At the HSE06+D3 level, RhInBr6 (C2) shows a density of 4.867 g/cm^3, a mean nearest-neighbour distance of 2.504 Å, a unit-cell parameter a of 6.589 Å, a unit-cell edge length b of 11.38 Å, a lattice parameter c of 6.682 Å and a conventional unit cell angle β of 108.3 degrees.
At the r2SCAN meta-GGA level, GaB3N3P (R3m) shows a density of 4.174 g/cm^3, a mean nearest-neighbour distance of 1.608 Å, a unit-cell parameter a of 2.901 Å, a lattice parameter c of 28.68 Å and an average distance from the Ga site to its 3 nearest neighbors of 1.866 Å.
At the r2SCAN meta-GGA level, tetragonal In3B2As5 (I-4m2, tetragonal) shows a density of 5.622 g/cm^3, a mean nearest-neighbour distance of 2.396 Å, a unit-cell parameter a of 3.868 Å, a lattice parameter c of 29.25 Å and an average distance from the In site to its 4 nearest neighbors of 2.576 Å.
At the r²SCAN+D3(BJ) level, SnGeAs2 (Cm) shows a density of 5.543 g/cm^3, a mean nearest-neighbour distance of 2.518 Å, a unit-cell parameter a of 16.07 Å, a unit-cell edge length b of 3.923 Å, a lattice parameter c of 9.883 Å and a conventional unit cell angle β of 100.3 degrees.
At the r2SCAN meta-GGA level, tetragonal cadmium silver aluminum telluride Cd2AgAlTe4 (I-42m, tetragonal) shows a density of 5.485 g/cm^3, a mean nearest-neighbour distance of 2.707 Å, a unit-cell parameter a of 6.465 Å, a lattice parameter c of 12.61 Å and an average distance from the Cd site to its 4 nearest neighbors of 2.834 Å.
According to r2SCAN meta-GGA, tetragonal magnesium mercury sulfide MgHgS2 (I-42d, tetragonal) has a density of 4.951 g/cm^3, a mean nearest-neighbour distance of 2.477 Å, a unit-cell parameter a of 5.772 Å, a lattice parameter c of 11.64 Å and an average distance from the Mg site to its 4 nearest neighbors of 2.447 Å.
According to r2SCAN meta-GGA, tetragonal calcium rhodium copper nitride Ca2RhCuN (P4/mmm, tetragonal) has a density of 4.674 g/cm^3, a mean nearest-neighbour distance of 2.368 Å, a unit-cell parameter a of 4.957 Å, a lattice parameter c of 3.768 Å and an average distance from the Cu site to its 22 nearest neighbors of 3.559 Å.
At the r2SCAN meta-GGA level, HfS (P63/mmc) shows a density of 10.31 g/cm^3, a mean nearest-neighbour distance of 2.610 Å, a unit-cell parameter a of 3.332 Å, a lattice parameter c of 7.052 Å and an average distance from the Hf site to its 6 nearest neighbors of 2.610 Å.
According to r2SCAN meta-GGA, rhombohedral tungsten vanadium tantalum carbide WV2TaC4 (R3m, rhombohedral) has a density of 10.80 g/cm^3, a mean nearest-neighbour distance of 2.129 Å, a unit-cell parameter a of 3.045 Å, a lattice parameter c of 29.55 Å and an average distance from the W site to its 6 nearest neighbors of 2.168 Å.
According to r2SCAN meta-GGA, HgMg3S3Se (R3m) has a density of 3.823 g/cm^3, a mean nearest-neighbour distance of 2.473 Å, a unit-cell parameter a of 4.107 Å, a lattice parameter c of 40.03 Å and an average distance from the Mg site to its 4 nearest neighbors of 2.490 Å.
At the r2SCAN meta-GGA level, tetragonal BaZn2GaSn intermetallic (I4mm, tetragonal) shows a density of 6.377 g/cm^3, a mean nearest-neighbour distance of 2.830 Å, a unit-cell parameter a of 4.599 Å, a lattice parameter c of 11.24 Å and an average distance from the Ga site to its 5 nearest neighbors of 2.661 Å.
According to r2SCAN meta-GGA, orthorhombic Li3Y6Al2In intermetallic (Immm, orthorhombic) has a density of 4.015 g/cm^3, a mean nearest-neighbour distance of 3.163 Å, a unit-cell parameter a of 5.204 Å, a unit-cell edge length b of 7.363 Å, a lattice parameter c of 15.61 Å and an average distance from the Li site to its 8 nearest neighbors of 3.188 Å.
At the r2SCAN meta-GGA level, Ti4Ag3Hg (I4/mmm) shows a density of 8.653 g/cm^3, a mean nearest-neighbour distance of 2.847 Å, a unit-cell parameter a of 5.694 Å, a lattice parameter c of 8.473 Å and an average distance from the Ag site to its 12 nearest neighbors of 2.897 Å.
According to r2SCAN meta-GGA, Ti3Sb (Pm-3n) has a density of 6.264 g/cm^3, a mean nearest-neighbour distance of 2.677 Å, a unit-cell parameter a of 5.201 Å and an average distance from Sb to its 12 nearest neighbors of 2.908 Å. As measured, Ti3Sb (Pm-3n) has a = 5.22 Å (A15).
At the r2SCAN meta-GGA level, orthorhombic Ca2Al2In intermetallic (Immm, orthorhombic) shows a density of 3.191 g/cm^3, a mean nearest-neighbour distance of 2.924 Å, a unit-cell parameter a of 4.477 Å, a unit-cell edge length b of 5.920 Å, a lattice parameter c of 9.775 Å and an average distance from the Al site to its 3 nearest neighbors of 2.729 Å.
At the r2SCAN meta-GGA level, PtSn2 (Pnnm) shows a density of 10.28 g/cm^3, a mean nearest-neighbour distance of 2.691 Å, a unit-cell parameter a of 6.147 Å, a unit-cell edge length b of 6.512 Å, a lattice parameter c of 3.491 Å and an average distance from the Sn site to its 6 nearest neighbors of 3.002 Å.
At the rVV10 level, trigonal Na2Ga2STe3 (P3m1, trigonal) shows a density of 3.876 g/cm^3, a mean nearest-neighbour distance of 2.709 Å, a unit-cell parameter a of 4.219 Å, a lattice parameter c of 16.68 Å and an average distance from the Na site to its 4 nearest neighbors of 2.901 Å.
At the r2SCAN meta-GGA level, trigonal Tl6AsPO8 (P3, trigonal) shows a density of 7.298 g/cm^3, a mean nearest-neighbour distance of 1.959 Å, a unit-cell parameter a of 8.638 Å, a lattice parameter c of 5.142 Å and an average distance from P to its 4 nearest neighbors of 1.550 Å.
According to DFT (PBEsol), cubic lead(II) chloride (Fm-3m, cubic) has a density of 5.568 g/cm^3, a mean nearest-neighbour distance of 2.998 Å, a unit-cell parameter a of 6.923 Å and an average distance from Pb to its 8 nearest neighbors of 2.998 Å. As measured, PbCl2 (Pnma) has a density of 5.85 g/cm³ (specific gravity).
According to HSE06 hybrid DFT, tetragonal Li2ScBS4 (I-4, tetragonal) has a density of 2.167 g/cm^3, a mean nearest-neighbour distance of 2.137 Å, a unit-cell parameter a of 5.492 Å, a lattice parameter c of 10.05 Å and an average distance from the Sc site to its 4 nearest neighbors of 2.444 Å.
According to r2SCAN meta-GGA, tetragonal WPd3In2 intermetallic (P4/mmm, tetragonal) has a density of 12.25 g/cm^3, a mean nearest-neighbour distance of 2.807 Å, a unit-cell parameter a of 2.933 Å, a lattice parameter c of 11.54 Å and an average distance from the Pd site to its 12 nearest neighbors of 2.864 Å.
According to r2SCAN meta-GGA, K2TeCl4I2 (I4/m) has a density of 3.175 g/cm^3, a mean nearest-neighbour distance of 2.804 Å, a unit-cell parameter a of 7.634 Å, a lattice parameter c of 10.79 Å and an average distance from the K site to its 12 nearest neighbors of 3.860 Å.
According to r²SCAN+D3(BJ), Zr3Te5Se (R3) has a density of 6.074 g/cm^3, a mean nearest-neighbour distance of 2.804 Å, a unit-cell parameter a of 6.839 Å, a lattice parameter c of 20.06 Å and an average distance from the Zr site to its 6 nearest neighbors of 2.867 Å.
At the r2SCAN meta-GGA level, trigonal CdMg5S5Se (P3m1, trigonal) shows a density of 2.761 g/cm^3, a mean nearest-neighbour distance of 2.467 Å, a unit-cell parameter a of 4.066 Å, a lattice parameter c of 19.87 Å and an average distance from the Mg site to its 4 nearest neighbors of 2.481 Å.